{"formula": "LaPtP (lanthanum platinum phosphide)", "sg": "P6₃/mmc", "xc": "DFT (r2SCAN)", "nearest neighbours (Pt–P) [Å]": 2.44, "nearest neighbours (La–Pt) [Å]": 3.19}
{"formula": "La₂RhIrAs₂O₂", "sg": "P4̄m2", "xc": "DFT (r2SCAN)", "states at the Fermi level per eV per atom of its element (La 5d)": 0.16, "states at the Fermi level per eV per atom of its element (La 4f)": 0.066, "states at the Fermi level per eV per atom of its element (Rh 4d)": 0.78, "states at the Fermi level per eV per atom of its element (Ir 5d)": 0.76, "states at the Fermi level per eV per atom of its element (As 4s)": 0.005, "states at the Fermi level per eV per atom of its element (As 4p)": 0.38}
{"formula": "NiRh₂Se₂ (nickel rhodium selenide)", "sg": "Ibam", "xc": "DFT (r2SCAN)", "colour CIELAB (L*)": 82, "colour CIELAB (a*)": 1, "colour CIELAB (b*)": 0.00, "colour CIELAB (C*)": 1}
{"formula": "VMoB2", "sg": "Amm2", "xc": "DFT (r2SCAN)", "colour CIELAB (L*)": 78, "colour CIELAB (a*)": -1, "colour CIELAB (b*)": 8, "colour CIELAB (C*)": 8}
{"formula": "Magnéli phase Ti₅O₉", "xc": "hybrid DFT (HSE06)", "theoretical least direct gap [eV]": 1.35}
{"formula": "intermetallic Fe₂NiAu", "sg": "P4/mmm", "xc": "DFT (r2SCAN)", "volume [Å³/atom]": 13.0}
{"formula": "CaMnAs₂O₇", "sg": "P2₁/c", "xc": "r2SCAN+U", "electrons per atom (filled shells, Mn 3d)": 5.1, "band centre from the valence band top (filled shells, Mn 3d) [eV]": -2.27, "electrons per atom (filled shells, As 4s)": 0.5, "band centre from the valence band top (filled shells, As 4s) [eV]": -9.90, "electrons per atom (filled shells, As 4p)": 1.2, "band centre from the valence band top (filled shells, As 4p) [eV]": -6.03}
{"formula": "Mg₃Ga₂Cr₁₂Se₂₄ (magnesium gallium chromium selenide)", "sg": "I4̄m2", "xc": "DFT (r2SCAN)", "magnetisation [T]": 0.47}
{"formula": "intermetallic Ti₃TaNi₂", "sg": "P4/mmm", "xc": "DFT (r2SCAN)", "plasma frequency [eV]": 3.64, "rms Fermi velocity [×10⁵ m/s]": 2.68, "resistivity times mean free path [×10⁻¹⁶ Ω m²]": 11.1, "lowest plasma frequency [eV]": 2.98, "highest plasma frequency [eV]": 3.93, "resistivity times mean free path along best axis [×10⁻¹⁶ Ω m²]": 9.54}
{"formula": "K₂HfGe₂O₇", "sg": "C2/c", "xc": "DFT (r2SCAN)", "mean electron mass [m_e]": 0.46}
{"formula": "Ti₆Al₂N (titanium aluminum nitride)", "sg": "P3̄m1", "xc": "DFT (r2SCAN)", "plasma frequency [eV]": 1.95, "rms Fermi velocity [×10⁵ m/s]": 2.59, "resistivity times mean free path [×10⁻¹⁶ Ω m²]": 34.9, "lowest plasma frequency [eV]": 1.58, "highest plasma frequency [eV]": 2.54, "resistivity times mean free path along best axis [×10⁻¹⁶ Ω m²]": 21.9}
{"formula": "GdNiGe (gadolinium nickel germanide)", "sg": "Pnma", "xc": "DFT (r2SCAN)", "quadrupole coupling size (Ni) [MHz]": 12.0, "highest NQR line (Ni) [MHz]": 6.68, "field gradient Vzz (Ge) [×10²¹ V/m²]": 6.15, "field gradient's asymmetry (Ge)": 0.24, "quadrupole coupling size (Ge) [MHz]": 29.2, "highest NQR line (Ge) [MHz]": 4.84}